Compound, Space group, System, Functional, Remark, "Equilibrium activation energy Q for diffusion via Nb vacancies in the Nb-rich limit, measured from its lowest-energy site [eV]", "Equilibrium activation energy for diffusion by the Nb vacancy mechanism, relative to its most stable site (Si-rich limit) [eV]"
niobium disilicide, "P6222, no. 180", "solute W atoms, rich limits from the elemental reference phases or the onset of spontaneous vacancy formation, neglecting secondary compound phases", RPBE on r²SCAN geometries, the same calculation in r2SCAN missed its lab check, 8.52, 6.94